First-principles data

- NaSr4B3N6 (space group Im-3m, #229): r2SCAN formation energy from the elements -1.26 eV/atom
- La2CdAl3 (space group Pmm2, #25): r2SCAN formation energy from the elements -0.48 eV/atom
- Ta2CH2 (space group P-3m1, #164): r2SCAN formation energy from the elements -0.39 eV/atom
- Cs2InSnBr6 (space group P4/mmm, #123): r2SCAN+rVV10 formation energy from the elements -1.37 eV/atom